DFT results

Hf3TiCN3 (Pm-3m, cubic) was studied in SevenNet-l3i5 (machine-learned potential), where its formation enthalpy equals -1.57 eV atom⁻¹.

Within MACE-MPA-0 (machine-learned potential), BaInAlGe2 (P3m1, trigonal) is found to have a formation enthalpy of -0.31 eV atom⁻¹.

Within MACE-MPA-0 (machine-learned potential), LaAlTa2O8 (P2/m, monoclinic) is found to have a formation enthalpy of -3.10 eV atom⁻¹.

Within BLYP, Nb3Mn2Pd (P4/mmm) is found to have a formation enthalpy of -0.17 eV atom⁻¹.

Within DFT-HSE06, Cs2PbSb2 (Ibam, orthorhombic) is found to have a formation enthalpy of -0.36 eV atom⁻¹.

Within HSE06+D3(BJ), AlGa3Se4F4 (P3m1) is found to have a formation enthalpy of -1.61 eV atom⁻¹.

Within optB88-vdW, Nb2TiAu2 (I4/mmm, tetragonal) (remark: doubtful: it includes the strain energy of another functional's geometry) is found to have a formation enthalpy of -0.13 eV atom⁻¹.

Within DFT-HSE06, Na2HgSnS3Te (Cm, monoclinic) (remark: doubtful: it includes the strain energy of another functional's geometry) is found to have a formation enthalpy of -0.65 eV atom⁻¹.

Within SevenNet-l3i5 (machine-learned potential), Na3PTe4 (I-43m, cubic) is found to have a formation enthalpy of -0.55 eV atom⁻¹.

LiTa2NbO8 (C2, monoclinic) was studied in DFT-PBEsol (remark: doubtful: the cell isn't fully relaxed), where its formation enthalpy equals -2.79 eV atom⁻¹.

La2RuSe (R-3m) was studied in MACE-MPA-0 (machine-learned potential), where its formation enthalpy equals -0.97 eV atom⁻¹.

NaAg2YCl6 (R-3) was studied in SevenNet-l3i5 (machine-learned potential), where its formation enthalpy equals -1.50 eV atom⁻¹.

Y3InS6 (R3, rhombohedral) was studied in SevenNet-0 (machine-learned potential), where its formation enthalpy equals -1.67 eV atom⁻¹.

Within DFT-HSE06, Sr3GaO (Pm-3m) is found to have a formation enthalpy of -1.27 eV atom⁻¹.

Within DFT (LDA), InGa3Te10 (Cm, monoclinic) (remark: doubtful: it includes the strain energy of another functional's geometry) is found to have a formation enthalpy of -0.17 eV atom⁻¹.

SnGeTe4 (P-42c, tetragonal) was studied in PET-MAD-S 1.6 (machine-learned potential), where its formation enthalpy equals -0.09 eV atom⁻¹.

CoSF (P3m1, trigonal) was studied in DFT-HSE06 (remark: doubtful: it includes the strain energy of another functional's geometry), where its formation enthalpy equals -1.17 eV atom⁻¹.

Within DFT-HSE06, Ti3Ru (Immm, orthorhombic) is found to have a formation enthalpy of -0.50 eV atom⁻¹.

Within WC, MgLa2SiO6 (I4/m) (remark: doubtful: it includes the strain energy of another functional's geometry) is found to have a formation enthalpy of -3.34 eV atom⁻¹.

Zr2AgSi (P4/mmm, tetragonal) was studied in DFT-PBEsol, where its formation enthalpy equals -0.40 eV atom⁻¹.

Within rVV10, WTiMo2Te8 (Pmm2, orthorhombic) is found to have a formation enthalpy of -0.19 eV atom⁻¹.

Within r2SCAN+rVV10, Hg5MnSe2Te4 (P3m1, trigonal) (remark: not the ground state) is found to have a formation enthalpy of -0.23 eV atom⁻¹.

Within r2SCAN+D3(BJ)+SOC, Zn2SeTe (I-42d, tetragonal) is found to have a formation enthalpy of -0.66 eV atom⁻¹.

Zr3CuAu5Al3 (Imm2, orthorhombic) was studied in r2SCAN+rVV10, where its formation enthalpy equals -0.55 eV atom⁻¹.